RbAlTe2 (rubidium aluminum telluride) [No. 140] (on the lattice of KAlTe2) was studied in G0W0+BSE, where its RI at 589 nm (incl. excitons) equals 2.591.